tetragonal TaIr2Al5 (I4/mmm, #139), at the lattice parameters of TaCo2Al5
functional: r²SCAN
mean distance to the nearest neighbour: 2.537 Å
mean distance from the Ir site to its 12 nearest neighbours: 2.596 Å

kesterite-type CZTSe, applied [100]–[001] shear of +1.5%
functional: PET-OMat-S (machine-learned potential)
energy relative to the unstrained cell: 0.565 meV/atom
shear stress: 0.500 GPa

monoclinic K4NiPdS4 (C2/m, #12), -3.6% biaxial strain in (001), no Poisson relaxation
functional: r²SCAN
energy relative to the unstrained cell: 17.71 meV/atom
mean in-plane stress, positive in tension: -3.536 GPa

rhombohedral ZnSnO3 (zinc metastannate) (R32, #155)
functional: SevenNet-l3i5 (machine-learned potential)
formation energy: -1.50 eV/atom